Simulation summary

Q: What does r2SCANh give for Hg4BeSe5 in I-4, No. 82?
A: The total magnetic moment per atom is 0.00 μ_B/atom.